First-principles data

Calculations on TlCu2InCl6 [R-3] (under uniaxial strain of -2.25% in the [11-20] direction, other dimensions fixed) with DFT-PBEsol yield an elastic strain energy of 2.027 meV per atom and a uniaxial stress σ (positive in tension) of -0.913 GPa. Calculations on Hf2IrAl5 [C2/m] with DFT-PBEsol yield a density of states N(E) averaged over approximately EF ± 0.2 eV of 0.445 states/eV per atom. Calculations on SrAg2GeS3Se [P2] with vdW-DF3-opt2 (remark: doubtful: it includes the strain energy of another functional's geometry) yield an E_form of -0.80 eV/atom. With DFT (r2SCAN), we obtain for Sn3GeSi8 [Cm] an E_form of 0.24 eV/atom. Calculations on V2MoS2Se4 [P3m1] with hybrid DFT (HSE06) yield a maximum local spin moment of 1.225 Bohr magnetons. Calculations on ordered Ba0.5Ca0.5Zn [R3m] with DFT (r2SCAN) yield a density of states N(E) averaged over approximately EF ± 0.2 eV of 0.855 states/eV per atom and a ⟨vF⟩ of 3.320 10⁵ m/s. With DFT (r2SCAN), we obtain for LuTaS4 [P2/c] a ρ of 6.317 g/cc, a mean nearest-neighbour distance of 2.434 Å, a lattice parameter along the a axis of 6.166 Å, a b-axis lattice constant of 6.597 Å, a unit cell dimension c of 6.417 Å and an interaxial angle β in the conventional cell of 102.8 degrees. With r²SCAN+D4, we obtain for C5H5ClIN [P21/m] (-2.25% strain applied along the [001] axis) (remark: doubtful) an electron effective mass of 2.85 m_0.